DFT results

With PBEsol on HSE06 geometries, we obtain for a Sn–W defect pair (Sn_Hf–W_Hf) in monoclinic hafnium dioxide (#14) (charge +1, spin 1/2, about C1 symmetry, nucleus: O with 1 W at 2.01 Å and 2 Hf at 2.17 to 2.24 Å, 2.01 Å from the atom with the most spin) an isotropic part of the ¹⁷O hyperfine tensor of 1.62 MHz, a ¹⁷O anisotropic hfi parameter (A∥ − a)/2 of -6.08 MHz, a ¹⁷O C_Q of -2.73 MHz and an atomic spin population (Voronoi partitioning) of 0.047 electrons.